| Compound | Space group | System | Method | Remark | Effective formation energy at 300 °C in the stoichiometric crystal [eV] | Arrhenius formation energy at 300 °C in Al-rich material (0.2 at.% excess Al) [eV] | Arrhenius formation energy at 300 °C in Pt-rich material (0.2 at.% excess Pt) [eV] |
|---|---|---|---|---|---|---|---|
| PtAl | P213 | interstitial Pt, in an open site, not as a dumbbell, lowest such form found | RPBE + dilute-defect thermodynamics | not checked against measurements | 3.69 | 4.77 | 2.99 |